Simulation summary

r²SCAN + Boltzmann transport with a constant mean free path gives LaIr2Si2 (space group P4/nmm) (r2SCAN structure) (remark: not checked against measurements) a three-axis-averaged transverse orbital Δρ/ρ(0) at Bℓ = 100 T nm (ℓ the mean free path) of 0.59 %, a three-axis-averaged transverse orbital Δρ/ρ(0) at Bℓ = 1000 T nm (ℓ the mean free path) of 22 %, an orbital Δρ∥/ρ0 averaged over three axes at Bℓ = 100 T·nm of 0.18 % and an orbital Δρ∥/ρ0 averaged over three axes at Bℓ = 1000 T·nm of 3.8 %. LAK + Boltzmann transport with a constant mean free path gives hexagonal Ba1 Bi1 Cu1 (space group P63/mmc, no. 194) (r2SCAN structure) (remark: not checked against measurements; without dispersion, so weakly bound layers or chains may lie too far apart; its Fermi surface is small, so slight doping could change this greatly; it has a gap, or nearly one, in some functional, so may be no metal) a three-axis-averaged transverse orbital Δρ/ρ(0) at Bℓ = 100 T nm (ℓ the mean free path) of 7.4 %, a three-axis-averaged transverse orbital Δρ/ρ(0) at Bℓ = 1000 T nm (ℓ the mean free path) of 360 %, an orbital Δρ∥/ρ0 averaged over three axes at Bℓ = 100 T·nm of 0.14 % and an orbital Δρ∥/ρ0 averaged over three axes at Bℓ = 1000 T·nm of 1.3 %. HSE06 + Boltzmann transport with a constant mean free path gives tetragonal H2 Pd1 Zr2 (space group I4/mmm, no. 139) (r2SCAN structure) (remark: not checked against measurements) a three-axis-averaged transverse orbital Δρ/ρ(0) at Bℓ = 100 T nm (ℓ the mean free path) of 1.2 %, a three-axis-averaged transverse orbital Δρ/ρ(0) at Bℓ = 1000 T nm (ℓ the mean free path) of 39 %, an orbital Δρ∥/ρ0 averaged over three axes at Bℓ = 100 T·nm of 0.53 % and an orbital Δρ∥/ρ0 averaged over three axes at Bℓ = 1000 T·nm of 13 %. HSE06 + Boltzmann transport with a constant mean free path gives cubic Ba1 Pd1 Si1 (space group P213, no. 198) (r2SCAN structure) (remark: not checked against measurements) a three-axis-averaged transverse orbital Δρ/ρ(0) at Bℓ = 100 T nm (ℓ the mean free path) of 1.0 %, a three-axis-averaged transverse orbital Δρ/ρ(0) at Bℓ = 1000 T nm (ℓ the mean free path) of 50 %, an orbital Δρ∥/ρ0 averaged over three axes at Bℓ = 100 T·nm of 0.50 % and an orbital Δρ∥/ρ0 averaged over three axes at Bℓ = 1000 T·nm of 17 %. HSE06 + Boltzmann transport with a constant mean free path predicts that orthorhombic B4 V3 (space group Immm, no. 71) (r2SCAN structure, axes a < b < c) (remark: not checked against measurements) has a three-axis-averaged transverse orbital Δρ/ρ(0) at Bℓ = 100 T nm (ℓ the mean free path) of 1.3 %, a three-axis-averaged transverse orbital Δρ/ρ(0) at Bℓ = 1000 T nm (ℓ the mean free path) of 35 %, an orbital Δρ∥/ρ0 averaged over three axes at Bℓ = 100 T·nm of 0.75 % and an orbital Δρ∥/ρ0 averaged over three axes at Bℓ = 1000 T·nm of 16 %. r²SCAN + Boltzmann transport with a constant mean free path predicts that MgHg (space group Pm-3m) (r2SCAN structure) (remark: not checked against measurements) has a three-axis-averaged transverse orbital Δρ/ρ(0) at Bℓ = 100 T nm (ℓ the mean free path) of 1.5 %, a three-axis-averaged transverse orbital Δρ/ρ(0) at Bℓ = 1000 T nm (ℓ the mean free path) of 34 %, an orbital Δρ∥/ρ0 averaged over three axes at Bℓ = 100 T·nm of 0.81 % and an orbital Δρ∥/ρ0 averaged over three axes at Bℓ = 1000 T·nm of 20 %. r²SCAN + Boltzmann transport with a constant mean free path predicts that tetragonal Au2 Sn2 Sr1 (space group P4/nmm, no. 129) (r2SCAN structure) (remark: not checked against measurements) has a three-axis-averaged transverse orbital Δρ/ρ(0) at Bℓ = 100 T nm (ℓ the mean free path) of 3.1 %, a three-axis-averaged transverse orbital Δρ/ρ(0) at Bℓ = 1000 T nm (ℓ the mean free path) of 65 %, an orbital Δρ∥/ρ0 averaged over three axes at Bℓ = 100 T·nm of 1.3 % and an orbital Δρ∥/ρ0 averaged over three axes at Bℓ = 1000 T·nm of 19 %. HSE06 + Boltzmann transport with a constant mean free path predicts that tetragonal titanium beryllide (TiBe12) (space group I4/mmm, no. 139) (r2SCAN structure) (remark: not checked against measurements) has a three-axis-averaged transverse orbital Δρ/ρ(0) at Bℓ = 100 T nm (ℓ the mean free path) of 1.4 %, a three-axis-averaged transverse orbital Δρ/ρ(0) at Bℓ = 1000 T nm (ℓ the mean free path) of 44 %, an orbital Δρ∥/ρ0 averaged over three axes at Bℓ = 100 T·nm of 0.98 % and an orbital Δρ∥/ρ0 averaged over three axes at Bℓ = 1000 T·nm of 28 %.